DFT (r2SCAN) gives an In₂TeO₆(110) slab (space group P4₂/mnm) an ionization potential of 7.48 eV.